Simulation summary

| formula | system | functional | remark | Et − Ev (+1/-1), 4H-SiC [eV] |
|---|---|---|---|---|
| a Si vacancy near the interface of SiO2 on 4H-SiC(11-20) | 6.8 Å into the 4H-SiC from interface 1, at a site bonded to 4 C | HSE06 | one site in one model; a metastable level; the defect moves or rebonds away from this site; this method missed its lab check | 2.13 |